## CaCuPtGe2 (I-4m2)
DFT (PBEsol) results
volume: 17.8 Å^3/atom

## TiNbMoAl (P4mm, tetragonal)
DFT (PBEsol) results
volume: 16.0 Å^3/atom

## ScHfRhCo (F-43m, cubic)
DFT (PBEsol) results
volume: 15.8 Å^3/atom

## Rb2In2As2O (C2/m, monoclinic)
DFT (PBEsol) results
volume: 27.1 Å^3/atom

## TiNi6Ge6 (P6/mmm)
DFT (PBEsol) results
volume: 12.8 Å^3/atom

## ordered Mg0.5Cd0.5S0.5Te0.25Se0.25 (P4/mmm, tetragonal)
r2SCAN+D3(BJ) results
volume: 21.7 Å^3/atom

## Mn2Fe2Co (R3m)
SevenNet-l3i5 (machine-learned potential) results
volume: 10.8 Å^3/atom

## HgSnBi2 (R-3m, rhombohedral)
rev-vdW-DF2 results
volume: 31.8 Å^3/atom

## Hf8Ni4As3P (Cm)
DFT (PBEsol) results
volume: 16.5 Å^3/atom

## TiCu2F8 (P-3m1, trigonal)
SevenNet-0 (machine-learned potential) results
volume: 12.3 Å^3/atom

## ordered In0.5Al0.5P0.75Sb0.25 (Cm, monoclinic)
DFT (PBEsol) results
volume: 24.8 Å^3/atom

## Rh2PtAl4 (C2/m)
HSE06 hybrid DFT results
volume: 14.7 Å^3/atom

## Ru2CoAl2 (I4/mmm, tetragonal)
DFT (PBEsol) results
volume: 13.1 Å^3/atom

## Ir6CoGa5 (Immm, orthorhombic)
MACE-MPA-0 (machine-learned potential) results
volume: 14.0 Å^3/atom

## Sr4Pd2Au (R-3m)
r2SCAN meta-GGA results
volume: 30.3 Å^3/atom

## ZrW2MoN2 (P4mm, tetragonal)
r2SCAN meta-GGA results
volume: 12.9 Å^3/atom